1. Zr3IrCu2Zn3 [P-62m]: DFT-PBEsol density of states within about 0.2 eV of the Fermi level 0.684 states/eV per atom, shear modulus (Hill average) 59.59 GPa, Young's modulus (Hill average) 156.9 GPa, elastic constant C11 246.0 GPa, elastic constant C12 97.18 GPa, elastic constant C13 115.2 GPa